DFT results

C16H12Br2CuN8 in P-1; r²SCAN+rVV10; on-site magnetic moment m_Cu 0.56 μB; on-site magnetic moment m_Br 0.10 μB
Sr2MnPt3Sb4 (strontium manganese platinum antimonide) in P-4m2, No. 115; r2SCAN meta-GGA; on-site magnetic moment m_Mn 4.08 μB
monoclinic Eu2Mo3O12; r2SCAN meta-GGA; on-site magnetic moment m_Eu 5.96 μB
Fe-Ga compound Fe6Ga in R-3m, No. 166; r2SCAN meta-GGA; on-site magnetic moment m_Ga -0.11 μB
Hf-Fe-Cu compound Hf4FeCu3 in Pmmm, No. 47; r2SCAN meta-GGA; on-site magnetic moment m_Fe -1.65 μB
Rb3Ni2PaO6 (rubidium nickel protactinium oxide) in C2/m, No. 12; r²SCAN+U; on-site magnetic moment m_Ni 1.71 μB
Rb2TlVOF5 in I4mm, No. 107; r²SCAN+U; on-site magnetic moment m_V 0.75 μB; on-site magnetic moment m_O -0.10 μB
Th-Ni compound ThNi5 in P6/mmm, No. 191; r2SCAN meta-GGA; on-site magnetic moment m_Th -0.08 μB
Ni5PdPt6 in Cmmm; r2SCAN meta-GGA; on-site magnetic moment m_Pd 0.25 μB
Nb-Fe-Zn compound Nb3Fe8Zn in R3m, No. 160; r2SCAN meta-GGA; on-site magnetic moment m_Zn -0.09 μB
Nb-Co-Rh compound NbCo4Rh in F-43m, No. 216; r2SCAN meta-GGA; on-site magnetic moment m_Nb -0.41 μB; on-site magnetic moment m_Co 1.92 μB; on-site magnetic moment m_Rh 0.58 μB
NaCrPaS4 (sodium chromium protactinium sulfide) in Imma, No. 74; r2SCAN meta-GGA; on-site magnetic moment m_Cr 3.13 μB; on-site magnetic moment m_Pa 0.55 μB
Ca2YbSbO6 in Pc, No. 7; r2SCAN meta-GGA; on-site magnetic moment m_Yb 0.93 μB
RbZnMoF6 (rubidium zinc molybdenum fluoride) in Imma, No. 74; r²SCAN+U; on-site magnetic moment m_Mo 1.74 μB
ZrTiMoO6 in Pc; r²SCAN+U; on-site magnetic moment m_Ti 0.06 μB; on-site magnetic moment m_Mo 1.11 μB
PuBrCl in P3m1, No. 156; r²SCAN+rVV10; on-site magnetic moment m_Pu 5.15 μB
Rb3Ba2PuO6 (rubidium barium plutonium oxide) in C2/m, No. 12; r²SCAN+U; on-site magnetic moment m_Pu 2.84 μB
Ba-Au compound Ba5Au in Cm, No. 8; r2SCAN meta-GGA; on-site magnetic moment m_Au 0.08 μB
Ra2AmWO6 in Fm-3m; r²SCAN+U; on-site magnetic moment m_Am 5.66 μB; on-site magnetic moment m_W 0.35 μB; on-site magnetic moment m_O -0.04 μB
Am2TiO4 (americium titanium oxide) in I4/mmm, No. 139; r²SCAN+U; on-site magnetic moment m_Am 5.93 μB; on-site magnetic moment m_Ti 0.34 μB
SrCaNi2As2 in P-3m1; r2SCAN meta-GGA; on-site magnetic moment m_Ni 0.16 μB
CoRu3 in P-6m2; r2SCAN meta-GGA; on-site magnetic moment m_Co 1.82 μB
CrNi3Sb4 (chromium nickel antimonide) in P-3m1, No. 164; r2SCAN meta-GGA; on-site magnetic moment m_Cr 3.36 μB
V-Fe-Pt compound VFe2Pt8 in C2/m, No. 12; r2SCAN meta-GGA; on-site magnetic moment m_V -1.61 μB; on-site magnetic moment m_Fe 3.41 μB